First-principles data

2D heterostructure BiTeBr/MoTe2 by r2SCAN+rVV10 with HSE06 band edges (remark: unreliable, as it has next to no gap) => conduction band offset Ec(top layer) − Ec(bottom layer) -1.887 eV